Calculated properties

| crystal | space group | system | method | remark | result |
|---|---|---|---|---|---|
| α-ytterbium dihydride | - | -1% [100] uniaxial strain | MACE-MPA-0 (machine-learned potential) | - | E_strain 0.307 meV per atom; uniaxial tensile stress (negative in compression) -0.860 GPa |
| 8H-SiC | P63mc | +1% biaxial strain in the (0001) plane | GFN1-xTB (tight binding) | - | E_strain 3.404 meV per atom; average in-plane stress (σxx + σyy)/2 (tensile > 0) 4.762 GPa |
| lithium bismuth niobium oxide Li2BiNbO6 | R3 | -1% isotropic strain within the (10-10) plane | DFT (PBE) | - | E_strain 1.914 meV per atom; average in-plane stress (σxx + σyy)/2 (tensile > 0) -2.358 GPa |
| niobium tungsten oxide NbWO4 | P2_1/c | +4.5% shear, axes [010] and [001] | PET-OMAD-S (machine-learned potential) | - | E_strain 2.143 meV per atom; shearing stress (τ) 1.505 GPa |
| lithium carbide LiC | Immm | -2.4% isotropic strain within the (001) plane | DFT (PBEsol) | - | E_strain 5.864 meV per atom; average in-plane stress (σxx + σyy)/2 (tensile > 0) -3.312 GPa |
| rhombohedral antimony | - | +1% isotropic strain within the (0001) plane | DFT (PBE) | - | E_strain 1.719 meV per atom; average in-plane stress (σxx + σyy)/2 (tensile > 0) 0.868 GPa |
| CdZrCSe | P3m1 | -1% uniaxial strain along [0001] | DFT (PBE) | - | E_strain 0.483 meV per atom; uniaxial tensile stress (negative in compression) -0.500 GPa |
| sodium copper oxide Na3CuO3 | P4_2/mnm | -0.75% isotropic strain within the (110) plane | SevenNet-0 (machine-learned potential) | - | E_strain 0.560 meV per atom; average in-plane stress (σxx + σyy)/2 (tensile > 0) -0.888 GPa |
| intermetallic WMoRu2Co4 | Amm2 | +1% isotropic strain within the (001) plane | PET-OMat-S (machine-learned potential) | - | E_strain 3.947 meV per atom; average in-plane stress (σxx + σyy)/2 (tensile > 0) 4.967 GPa |
| Mg4SiGe | R-3m | +1.6% isotropic strain within the (0001) plane | DFT (LDA) | - | E_strain 4.212 meV per atom; average in-plane stress (σxx + σyy)/2 (tensile > 0) 1.976 GPa |
| Cd2SSe | Cm | +1.5% shear, axes [100] and [010] | PET-MAD-S 1.6 (machine-learned potential) | - | E_strain 0.285 meV per atom; shearing stress (τ) 0.215 GPa |
| Al3NSb2 | P3m1 | -3.6% isotropic strain within the (0001) plane | r2SCAN+rVV10 | doubtful: it includes the strain energy of another functional's geometry | E_strain 14.71 meV per atom |